| Crystal | Space group | Theory | Remark | Longitudinal speed of sound in a polycrystal [km/s] | Transverse speed of sound in a polycrystal [km/s] | Elastic Debye temperature [K] |
|---|---|---|---|---|---|---|
| Cs4CuAu2Ag | #25 | DFT (PBEsol) | - | 1.881 | 1.006 | 98.91 |
| K2HfRuO6 | #225 | DFT (PBEsol) | doubtful | 7.235 | 4.184 | 595.5 |